We ran r2SCAN meta-GGA on an interstitial B atom in rhodium silicide (Pnma) (B at its preferred site, with 4 Si and 5 Rh in its coordination shell) and found that its vibrational energy ħω of B in the fixed host (lowest of three modes) is 44 meV, its vibrational energy ħω of B in the fixed host (middle of three modes) is 65 meV and its vibrational energy ħω of B in the fixed host (highest of three modes) is 73 meV.

We ran r2SCAN meta-GGA on an interstitial B atom in titanium trialuminide (I4/mmm) (B at its preferred site, with 5 Al and 1 Ti in its coordination shell) and found that its vibrational energy ħω of B in the fixed host (lowest of three modes) is 62 meV, its vibrational energy ħω of B in the fixed host (middle of three modes) is 62 meV and its vibrational energy ħω of B in the fixed host (highest of three modes) is 62 meV.